First-principles data

Compound  Space group  Functional  Result
Li2MnScCrO5  Cc  r2SCAN  incompressibility 123 GPa
rhombohedral Fe3AlO6  R3  HSE06  ΔH_f -2.08 eV atom⁻¹